DFT results

Compound  Case  Functional  Remark  Result
BH2OC(CH3)(CHC(CH3)(O))* → acac* + BH2* on Mo(111)  acac: acetylacetonate  harmonic transition-state theory on rev-vdW-DF2  this method missed its lab check on barriers  log10 of the forward rate constant in s⁻¹ (200 °C) 9.8; log10 of the forward rate constant in s⁻¹ (300 °C) 10.3; log10 of the forward rate constant in s⁻¹ (400 °C) 10.7; log10 of the backward rate constant in s⁻¹ (300 °C, per site at unit coverages) 3.3; log10 of the reaction probability per collision from the gas (300 °C) 0.0
*CH2OH → *HCHO + *H over Ru(10-11)  -  harmonic transition-state theory on optB88-vdW//rev-vdW-DF2  the same calculation in rev-vdW-DF2 missed its lab check on barriers  log10 of the forward rate constant in s⁻¹ (200 °C) 8.3; log10 of the forward rate constant in s⁻¹ (300 °C) 9.1; log10 of the forward rate constant in s⁻¹ (400 °C) 9.8; log10 of the backward rate constant in s⁻¹ (300 °C, per site at unit coverages) 1.1